Calculated properties

At the PBEsol level, ordered AlAs0.25P0.75 (P63mc, no. 186) shows a hole effective mass mh* harmonically averaged over directions of 0.394 mₑ and an energy of mixing ΔE_mix (reference states: AlAs and AlP, both in space group P63mc) of 3.048 meV atom⁻¹.
At the PBE level, a 2D sheet of Ga3SSb3Se6Te2 (remark: doubtful: the gap is so narrow that the bands may be inverted) shows a hole effective mass mh* harmonically averaged over directions of 0.352 mₑ.
At the PBEsol level, GeN8Si2Zr3 (Pm, no. 6) (remark: doubtful) shows a hole effective mass mh* harmonically averaged over directions of 1.403 mₑ.
According to RPBE, Cd3Pb3S2SeTe3 (Cm, no. 8) has a hole effective mass mh* harmonically averaged over directions of 0.481 mₑ and an energy of mixing ΔE_mix (reference states: PbCdSeTe and PbCdSTe, both in space group R3m) of 0.805 meV atom⁻¹.